Computed values

Q: What does GGA-PBEsol give for Pt_1 on Ir(110)?
A: The energy change on exchange with a surface atom is 0.459 eV.

Task: estimate the HSE06 (partly with r²SCAN force constants) + T-matrix and Boltzmann transport result for an As_{i} center in zinc blende BP (q = +1, no scattering by free electrons or holes) (remark: the same calculation in r2SCAN missed its lab check on dopants that give free carriers; from a small supercell, whose images affect the defect strongly).
Answer: lattice thermal conductivity at 300 K (1e17 defects/cm³) 528 W/(m K), lattice thermal conductivity at 300 K (1e18 defects/cm³) 476 W/(m K), lattice thermal conductivity at 300 K (1e19 defects/cm³) 313 W/(m K) and lattice thermal conductivity at 300 K (1e20 defects/cm³) 127 W/(m K)

Q: What does r²SCAN + T-matrix give for a Fe_{i} center in 3C-SiC (space group F-43m, #216) (neutral defect with 2 unpaired electrons) (remark: not checked against measurements; leaves out scattering by the defect's spin or reorientation)?
A: The lowest resonant phonon-scattering frequency (sharp or broad, from the scattering phase shifts) is 4.4 THz.

Task: estimate the r²SCAN+rVV10 result for Ni at the CSL interface of Rh(111) with two graphene layers (0.81 nm² per solute atom, 13:16 coincidence of surface unit cells, 13.9° in-plane rotation, strain in graphene of -1.6% and -1.6%) (remark: not checked against measurements; an idealized interface, with no sites tried inside the graphene; the host has moments that may be an artifact).
Answer: free-surface segregation energy from a substitutional site in bulk Rh (negative if bound) (solute on the graphene fracture surface) 3.54 eV